[DFT (r2SCAN)] Ni-substituting Si at the [001] symmetric tilt Σ5 (310) grain boundary in CsCl-type NiAl, substitutional at a Ni site 2.0 Å from the GB plane, one solute per 0.78 nm² (remark: not checked against measurements): E_seg relative to a substitutional site in bulk NiAl (negative if bound) = -0.36 eV